Calculated properties

At the ωB97X-D3(BJ) level, gaseous TiCl3(OSiMe3) (name: trichloro(trimethylsiloxo)titanium) shows a vibrational zero-point energy of 3.289 eV.